Relaxed structures from a DFT study of interstitial F at the Frank partial of vacancy type in Si (Fd-3m)

They can include metastable forms and reference structures, such as a clean host or a free molecule. Learned potentials proposed many of the starting structures, and made any amorphous part.

The defect in the dipole's cell (FSi616), relaxed in r2SCAN:
617
Lattice="21.269 -20.057 -2.2998 19.0102 20.057 1.6686 0 0 15.3992" pbc="T T T"
Si 31.851 -7.05 -0.557
Si 34.029 -6.041 -0.59
Si 34.046 -3.644 -0.617
Si 29.601 -3.142 -0.623
Si 36.282 -2.787 -0.622
Si 22.999 -13.386 -0.361
Si 23.027 -11.034 -0.363
Si 29.715 -10.599 -0.442
Si 25.255 -10.162 -0.392
Si 25.286 -7.803 -0.391
Si 20.727 -7.303 -0.351
Si 27.475 -6.792 -0.437
Si 27.504 -4.412 -0.43
Si 18.597 -1.137 -0.36
Si 18.444 -17.277 -0.344
Si 20.716 -16.525 -0.35
Si 20.743 -14.175 -0.342
Si 16.184 -13.324 -0.306
Si 16.196 -10.962 -0.295
Si 18.477 -10.345 -0.328
Si 18.489 -8.027 -0.332
Si 14.016 -6.882 -0.293
Si 20.715 -4.997 -0.34
Si 14.033 -4.548 -0.327
Si 16.338 -4.171 -0.339
Si 22.912 -4.224 -0.347
Si 22.73 -1.945 -0.274
Si 11.758 -9.717 -0.198
Si 11.726 -7.328 -0.165
Si 24.834 -1.122 -0.195
Si 7.356 -6.055 -0.088
Si 24.834 1.147 -0.11
Si 7.39 -3.637 -0.045
Si 9.66 -2.888 -0.048
Si 2.823 -0.384 0.04
Si 27.113 1.391 0.044
Si 7.316 0.439 0.128
Si 9.552 -0.349 0.242
Si 30.731 0.358 1.042
Si 32.969 -0.424 1.183
Si 30.726 -3.878 1.32
Si 32.911 -2.861 1.306
Si 13.18 -1.367 1.28
Si 39.708 -0.381 1.301
Si 37.462 0.395 1.274
Si 30.715 -6.311 1.37
Si 15.458 -1.137 1.441
Si 30.621 2.902 1.352
Si 32.889 3.654 1.356
Si 32.92 6.073 1.401
Si 26.372 -13.255 1.538
Si 26.398 -10.879 1.527
Si 28.576 -9.876 1.485
Si 28.61 -7.484 1.478
Si 24.121 -7.138 1.541
Si 26.313 -3.86 1.526
Si 15.433 1.128 1.536
Si 28.553 7.353 1.478
Si 28.519 9.74 1.513
Si 21.868 -17.288 1.572
Si 24.125 -16.489 1.567
Si 17.32 -14.124 1.61
Si 24.145 -14.126 1.561
Si 19.598 -13.423 1.587
Si 19.623 -11.085 1.591
Si 21.877 -10.317 1.566
Si 15.106 -10.097 1.637
Si 21.894 -7.984 1.567
Si 15.102 -7.753 1.627
Si 17.391 -7.244 1.595
Si 17.41 -4.947 1.589
Si 24.121 -4.81 1.561
Si 19.627 -4.229 1.587
Si 12.964 -3.655 1.596
Si 19.597 -1.923 1.581
Si 21.737 -1.151 1.647
Si 17.542 1.951 1.611
Si 26.251 4.569 1.649
Si 26.264 6.903 1.613
Si 21.799 10.355 1.649
Si 24.081 10.975 1.613
Si 24.092 13.338 1.622
Si 12.833 -10.648 1.708
Si 26.061 -1.572 1.723
Si 21.695 1.15 1.689
Si 17.359 4.23 1.683
Si 23.945 4.186 1.667
Si 12.775 4.425 1.741
Si 19.56 5.006 1.674
Si 19.547 7.312 1.678
Si 14.99 7.813 1.715
Si 21.787 8.036 1.656
Si 15.018 10.174 1.715
Si 17.248 11.045 1.686
Si 17.275 13.398 1.68
Si 19.532 14.186 1.66
Si 19.562 16.536 1.666
Si 21.836 17.289 1.658
Si 8.411 -6.997 1.821
Si 10.656 -6.371 1.785
Si 10.66 -3.951 1.835
Si 23.837 1.916 1.791
Si 12.801 6.804 1.756
Si 10.562 10.602 1.771
Si 3.976 -3.555 1.908
Si 6.247 -2.805 1.897
Si 3.999 2.799 1.942
Si 10.695 3.148 1.933
Si 6.234 3.659 1.935
Si 6.243 6.053 1.911
Si 8.421 7.054 1.88
Si 6.2 -0.391 2.027
Si 27.677 0.136 2.021
Si 3.963 0.406 1.976
Si 10.569 0.681 2.224
Si 29.722 -0.666 2.923
Si 12.607 -0.117 3.148
Si 34.084 0.407 3.132
Si 34.043 -3.644 3.237
Si 29.589 -3.131 3.242
Si 36.28 -2.787 3.227
Si 36.322 -0.393 3.186
Si 31.852 -7.04 3.299
Si 34.031 -6.04 3.262
Si 34.034 2.821 3.263
Si 36.305 3.568 3.255
Si 29.623 3.971 3.319
Si 31.867 7.02 3.342
Si 29.713 -10.591 3.405
Si 27.477 -6.789 3.416
Si 27.506 -4.409 3.433
Si 16.449 -1.901 3.389
Si 29.622 6.392 3.375
Si 18.447 -17.276 3.504
Si 20.719 -16.523 3.498
Si 20.746 -14.173 3.507
Si 23.001 -13.383 3.488
Si 16.187 -13.321 3.543
Si 23.029 -11.031 3.485
Si 18.481 -10.341 3.521
Si 25.257 -10.157 3.457
Si 18.494 -8.023 3.516
Si 25.288 -7.798 3.459
Si 20.734 -7.299 3.496
Si 20.727 -4.993 3.505
Si 14.031 -4.548 3.523
Si 16.336 -4.171 3.512
Si 22.928 -4.218 3.497
Si 18.591 -1.136 3.498
Si 18.542 1.164 3.543
Si 14.224 1.586 3.456
Si 25.176 7.77 3.544
Si 25.171 10.115 3.531
Si 27.443 10.673 3.454
Si 16.199 -10.959 3.553
Si 14.015 -6.882 3.557
Si 22.755 -1.938 3.57
Si 24.865 -1.117 3.65
Si 20.686 1.936 3.606
Si 27.32 3.674 3.574
Si 13.975 3.872 3.642
Si 20.652 4.242 3.597
Si 16.164 4.825 3.618
Si 22.871 4.958 3.593
Si 16.158 7.152 3.633
Si 22.887 7.257 3.58
Si 18.385 7.997 3.608
Si 18.4 10.33 3.606
Si 13.878 10.892 3.647
Si 20.655 11.097 3.579
Si 13.901 13.27 3.633
Si 20.679 13.436 3.581
Si 16.131 14.139 3.61
Si 22.957 14.138 3.556
Si 16.156 16.502 3.602
Si 18.415 17.299 3.595
Si 11.758 -9.716 3.65
Si 11.725 -7.328 3.685
Si 24.834 1.151 3.737
Si 11.666 7.497 3.695
Si 11.7 9.888 3.69
Si 7.356 -6.055 3.763
Si 7.391 -3.637 3.805
Si 9.66 -2.888 3.802
Si 9.562 6.324 3.804
Si 2.827 -0.384 3.889
Si 0.581 0.392 3.862
Si 27.112 1.385 3.893
Si 7.369 2.875 3.863
Si 9.55 3.893 3.852
Si 7.315 0.439 3.978
Si 9.551 -0.35 4.092
Si 30.736 0.37 4.901
Si 32.974 -0.419 5.035
Si 13.176 -1.367 5.131
Si 39.714 -0.38 5.146
Si 37.47 0.397 5.118
Si 30.713 -6.304 5.227
Si 30.724 -3.866 5.185
Si 32.91 -2.856 5.16
Si 30.624 2.912 5.202
Si 32.893 3.659 5.205
Si 32.922 6.077 5.25
Si 28.576 -9.874 5.335
Si 28.61 -7.482 5.331
Si 15.453 -1.137 5.292
Si 28.551 7.36 5.321
Si 21.866 -17.287 5.422
Si 24.124 -16.489 5.417
Si 24.145 -14.126 5.41
Si 19.601 -13.42 5.436
Si 26.372 -13.254 5.387
Si 19.625 -11.082 5.44
Si 26.398 -10.877 5.377
Si 21.879 -10.314 5.415
Si 21.896 -7.982 5.416
Si 17.394 -7.242 5.443
Si 24.123 -7.137 5.392
Si 17.416 -4.944 5.436
Si 24.123 -4.809 5.413
Si 19.635 -4.228 5.433
Si 26.314 -3.858 5.387
Si 12.963 -3.656 5.446
Si 19.613 -1.922 5.429
Si 15.43 1.128 5.387
Si 28.518 9.745 5.359
Si 17.325 -14.119 5.459
Si 15.109 -10.093 5.486
Si 15.104 -7.749 5.475
Si 21.758 -1.152 5.496
Si 21.701 1.149 5.539
Si 17.538 1.952 5.464
Si 17.358 4.231 5.534
Si 23.949 4.181 5.518
Si 26.254 4.564 5.502
Si 19.559 5.007 5.525
Si 26.265 6.9 5.462
Si 19.547 7.313 5.529
Si 21.787 8.037 5.508
Si 21.799 10.356 5.5
Si 17.248 11.045 5.537
Si 24.081 10.976 5.465
Si 24.092 13.338 5.473
Si 17.274 13.398 5.533
Si 19.532 14.186 5.511
Si 19.562 16.536 5.518
Si 21.837 17.289 5.509
Si 12.835 -10.644 5.557
Si 10.655 -6.372 5.635
Si 26.077 -1.569 5.579
Si 23.846 1.908 5.648
Si 12.775 4.425 5.592
Si 12.802 6.804 5.607
Si 14.991 7.813 5.567
Si 15.019 10.174 5.568
Si 10.562 10.609 5.621
Si 8.411 -7 5.671
Si 10.659 -3.952 5.686
Si 6.247 -2.804 5.748
Si 8.42 7.06 5.728
Si 3.977 -3.554 5.759
Si 3.963 0.407 5.827
Si 3.999 2.8 5.792
Si 10.695 3.146 5.783
Si 6.234 3.661 5.784
Si 6.243 6.056 5.76
Si 6.2 -0.391 5.877
Si 27.687 0.147 5.878
Si 10.568 0.681 6.074
Si 29.736 -0.638 6.786
Si 36.338 -0.393 7.03
Si 12.605 -0.118 6.999
Si 34.112 0.415 6.973
Si 34.02 -6.032 7.118
Si 34.02 -3.634 7.105
Si 29.591 -3.115 7.114
Si 36.269 -2.785 7.081
Si 34.044 2.829 7.11
Si 36.311 3.574 7.102
Si 31.839 -7.033 7.162
Si 16.453 -1.901 7.236
Si 29.622 4.003 7.157
Si 29.62 6.411 7.218
Si 31.869 7.026 7.191
Si 20.716 -16.523 7.349
Si 22.999 -13.384 7.338
Si 23.028 -11.033 7.335
Si 29.715 -10.598 7.251
Si 25.255 -10.159 7.307
Si 25.287 -7.8 7.309
Si 20.734 -7.297 7.345
Si 27.475 -6.791 7.269
Si 27.508 -4.409 7.293
Si 18.596 -1.137 7.342
Si 14.222 1.585 7.307
Si 27.444 10.669 7.306
Si 18.444 -17.274 7.355
Si 20.744 -14.173 7.357
Si 16.196 -13.31 7.392
Si 16.204 -10.951 7.403
Si 18.484 -10.337 7.37
Si 18.496 -8.02 7.365
Si 14.016 -6.882 7.406
Si 20.728 -4.992 7.354
Si 14.033 -4.548 7.372
Si 16.339 -4.171 7.36
Si 22.93 -4.22 7.351
Si 22.772 -1.939 7.424
Si 18.545 1.164 7.392
Si 27.325 3.671 7.427
Si 20.654 4.241 7.447
Si 22.873 4.957 7.442
Si 22.889 7.256 7.429
Si 25.179 7.766 7.395
Si 25.172 10.112 7.381
Si 20.655 11.098 7.43
Si 20.68 13.437 7.431
Si 22.957 14.139 7.406
Si 18.41 17.3 7.445
Si 11.759 -9.716 7.501
Si 11.726 -7.328 7.534
Si 24.889 -1.13 7.517
Si 20.689 1.935 7.456
Si 13.975 3.871 7.493
Si 16.163 4.824 7.468
Si 16.158 7.152 7.484
Si 11.665 7.5 7.544
Si 18.385 7.998 7.458
Si 11.697 9.893 7.542
Si 18.401 10.33 7.457
Si 13.876 10.896 7.499
Si 13.896 13.274 7.49
Si 16.127 14.14 7.461
Si 16.148 16.503 7.456
Si 7.357 -6.056 7.613
Si 24.846 1.14 7.592
Si 7.391 -3.638 7.655
Si 9.66 -2.889 7.652
Si 2.824 -0.383 7.739
Si 0.577 0.393 7.714
Si 7.369 2.875 7.712
Si 9.55 3.893 7.7
Si 9.562 6.324 7.65
Si 7.315 0.439 7.828
Si 27.123 1.381 7.763
Si 9.551 -0.35 7.942
Si 30.804 0.503 8.687
Si 32.992 -0.393 8.868
Si 32.864 -2.832 9.019
Si 13.178 -1.368 8.98
Si 39.708 -0.379 8.999
Si 37.461 0.399 8.974
Si 30.649 2.973 9.024
Si 30.684 -6.289 9.083
Si 30.655 -3.833 9.1
Si 15.456 -1.138 9.14
Si 32.915 3.686 9.051
Si 32.935 6.094 9.099
Si 26.37 -13.261 9.236
Si 26.393 -10.887 9.226
Si 28.574 -9.89 9.179
Si 28.604 -7.507 9.179
Si 24.117 -7.142 9.242
Si 15.431 1.128 9.236
Si 28.554 7.353 9.178
Si 28.52 9.74 9.212
Si 21.865 -17.289 9.272
Si 24.122 -16.492 9.266
Si 17.322 -14.12 9.309
Si 24.142 -14.13 9.26
Si 19.598 -13.423 9.287
Si 19.623 -11.084 9.29
Si 21.875 -10.318 9.265
Si 15.109 -10.094 9.336
Si 21.892 -7.986 9.265
Si 15.104 -7.75 9.326
Si 17.394 -7.243 9.293
Si 17.415 -4.945 9.286
Si 24.127 -4.813 9.265
Si 19.634 -4.229 9.283
Si 26.327 -3.888 9.263
Si 12.964 -3.657 9.296
Si 19.611 -1.923 9.275
Si 21.756 -1.154 9.34
Si 17.54 1.951 9.312
Si 26.267 6.894 9.314
Si 21.799 10.356 9.349
Si 24.081 10.976 9.314
Si 24.093 13.338 9.322
Si 12.835 -10.646 9.408
Si 26.12 -1.588 9.439
Si 21.704 1.147 9.389
Si 17.359 4.23 9.383
Si 23.952 4.18 9.366
Si 12.775 4.425 9.441
Si 26.26 4.557 9.355
Si 19.56 5.006 9.374
Si 19.547 7.312 9.378
Si 14.99 7.813 9.416
Si 21.787 8.036 9.357
Si 15.019 10.173 9.417
Si 17.248 11.046 9.386
Si 17.275 13.398 9.382
Si 19.532 14.186 9.361
Si 19.563 16.537 9.366
Si 21.837 17.29 9.358
Si 8.411 -7 9.521
Si 10.656 -6.372 9.485
Si 10.66 -3.952 9.535
Si 23.849 1.909 9.494
Si 12.801 6.803 9.456
Si 10.558 10.613 9.472
Si 3.976 -3.554 9.608
Si 6.247 -2.804 9.597
Si 3.998 2.799 9.641
Si 10.694 3.147 9.633
Si 6.233 3.66 9.633
Si 6.243 6.054 9.608
Si 8.421 7.055 9.575
Si 6.199 -0.391 9.727
Si 27.764 0.112 9.711
Si 3.962 0.406 9.676
Si 10.568 0.681 9.923
Si 29.902 -0.584 10.517
Si 12.606 -0.118 10.848
Si 34.085 0.418 10.837
Si 34.034 -3.631 10.928
Si 36.275 -2.783 10.923
Si 36.319 -0.39 10.886
Si 31.846 -7.044 10.987
Si 34.022 -6.031 10.957
Si 34.034 2.832 10.966
Si 36.305 3.572 10.956
Si 29.633 3.976 11.022
Si 31.87 7.024 11.042
Si 29.712 -10.595 11.103
Si 27.428 -6.883 11.112
Si 27.504 -4.555 11.146
Si 29.482 -3.061 11.055
Si 16.452 -1.902 11.085
Si 29.625 6.393 11.075
Si 18.441 -17.278 11.205
Si 20.713 -16.529 11.199
Si 20.738 -14.181 11.207
Si 22.992 -13.398 11.188
Si 16.189 -13.318 11.243
Si 23.014 -11.051 11.186
Si 18.481 -10.341 11.22
Si 25.237 -10.193 11.158
Si 18.494 -8.023 11.215
Si 25.252 -7.848 11.162
Si 20.733 -7.3 11.196
Si 20.727 -4.993 11.204
Si 14.033 -4.549 11.222
Si 16.339 -4.171 11.21
Si 22.929 -4.224 11.2
Si 18.595 -1.138 11.189
Si 18.545 1.163 11.241
Si 14.223 1.585 11.156
Si 25.178 7.767 11.242
Si 25.172 10.112 11.23
Si 27.445 10.669 11.156
Si 16.2 -10.957 11.253
Si 14.016 -6.883 11.256
Si 22.769 -1.942 11.265
Si 24.882 -1.126 11.344
Si 20.69 1.934 11.303
Si 27.333 3.644 11.275
Si 13.975 3.872 11.342
Si 20.654 4.24 11.295
Si 16.164 4.824 11.317
Si 22.874 4.956 11.289
Si 16.158 7.151 11.333
Si 22.889 7.255 11.278
Si 18.385 7.997 11.307
Si 18.401 10.33 11.306
Si 13.876 10.895 11.346
Si 20.655 11.097 11.279
Si 13.898 13.273 11.335
Si 20.68 13.437 11.281
Si 16.129 14.141 11.309
Si 22.958 14.139 11.256
Si 16.152 16.505 11.301
Si 18.412 17.3 11.293
Si 11.759 -9.717 11.351
Si 11.726 -7.329 11.385
Si 24.863 1.141 11.429
Si 11.665 7.498 11.392
Si 11.698 9.889 11.387
Si 7.357 -6.056 11.463
Si 7.391 -3.638 11.505
Si 9.66 -2.888 11.502
Si 9.56 6.326 11.501
Si 2.823 -0.383 11.589
Si 0.576 0.391 11.564
Si 27.148 1.344 11.587
Si 7.368 2.875 11.562
Si 9.549 3.894 11.551
Si 7.315 0.439 11.678
Si 9.551 -0.349 11.791
F 28.373 -2.088 11.947
Si 30.744 0.403 12.582
Si 32.968 -0.415 12.74
Si 13.178 -1.368 12.83
Si 39.706 -0.381 12.849
Si 37.458 0.395 12.823
Si 30.711 -6.322 12.916
Si 30.743 -3.9 12.861
Si 32.911 -2.855 12.858
Si 30.631 2.919 12.912
Si 32.894 3.669 12.909
Si 28.576 -9.887 13.039
Si 28.605 -7.502 13.027
Si 15.456 -1.138 12.989
Si 32.926 6.082 12.951
Si 28.556 7.35 13.027
Si 21.865 -17.289 13.122
Si 24.123 -16.492 13.117
Si 24.142 -14.13 13.111
Si 19.595 -13.427 13.137
Si 26.37 -13.261 13.088
Si 19.618 -11.089 13.141
Si 26.395 -10.886 13.078
Si 21.87 -10.325 13.116
Si 21.884 -7.994 13.119
Si 17.393 -7.244 13.144
Si 24.106 -7.155 13.095
Si 17.415 -4.946 13.136
Si 24.104 -4.83 13.125
Si 19.633 -4.229 13.132
Si 26.283 -3.899 13.067
Si 12.964 -3.656 13.145
Si 19.61 -1.923 13.122
Si 15.431 1.128 13.085
Si 28.52 9.738 13.062
Si 17.319 -14.125 13.16
Si 15.108 -10.096 13.186
Si 15.104 -7.752 13.176
Si 21.754 -1.154 13.183
Si 21.708 1.148 13.233
Si 17.54 1.951 13.161
Si 17.359 4.23 13.232
Si 23.952 4.179 13.213
Si 26.258 4.557 13.191
Si 19.56 5.006 13.223
Si 26.267 6.894 13.158
Si 19.547 7.312 13.227
Si 21.787 8.036 13.205
Si 21.799 10.355 13.198
Si 17.248 11.045 13.235
Si 24.081 10.976 13.163
Si 24.093 13.338 13.172
Si 17.275 13.398 13.231
Si 19.532 14.186 13.21
Si 19.562 16.537 13.215
Si 21.836 17.29 13.208
Si 12.834 -10.647 13.258
Si 10.656 -6.372 13.335
Si 26.039 -1.601 13.3
Si 23.856 1.907 13.332
Si 12.775 4.425 13.291
Si 12.801 6.804 13.305
Si 14.99 7.813 13.265
Si 15.019 10.173 13.265
Si 10.56 10.607 13.315
Si 8.411 -7 13.371
Si 10.66 -3.952 13.385
Si 6.247 -2.804 13.447
Si 8.419 7.057 13.427
Si 3.976 -3.554 13.458
Si 3.962 0.406 13.526
Si 3.998 2.799 13.491
Si 10.695 3.147 13.482
Si 6.233 3.66 13.484
Si 6.242 6.054 13.459
Si 6.199 -0.39 13.577
Si 27.658 0.112 13.598
Si 10.569 0.681 13.773
Si 29.723 -0.67 14.452
Si 36.322 -0.393 14.739
Si 12.607 -0.118 14.698
Si 34.088 0.408 14.684
Si 34.035 2.822 14.814
Si 36.304 3.568 14.806
Si 16.453 -1.901 14.935
Si 29.624 3.978 14.873
Si 29.622 6.395 14.929
Si 31.868 7.021 14.893
Si 14.224 1.586 15.006
Si 27.445 10.668 15.005
Si 18.547 1.164 15.089
Si 20.692 1.935 15.148
Si 27.319 3.678 15.126
Si 20.653 4.241 15.144
Si 22.873 4.957 15.137
Si 22.889 7.256 15.127
Si 25.179 7.766 15.089
Si 25.172 10.111 15.079
Si 20.655 11.097 15.129
Si 20.68 13.436 15.13
Si 22.957 14.139 15.105
Si 16.151 16.504 15.148
Si 18.411 17.299 15.142
Si 13.975 3.872 15.192
Si 16.164 4.824 15.167
Si 16.158 7.151 15.182
Si 11.665 7.499 15.242
Si 18.385 7.997 15.157
Si 11.698 9.89 15.236
Si 18.4 10.33 15.156
Si 13.876 10.895 15.194
Si 13.897 13.273 15.179
Si 16.128 14.14 15.158
Si 0.576 0.391 15.414
Si 7.369 2.875 15.412
Si 9.55 3.894 15.401
Si 9.561 6.326 15.351
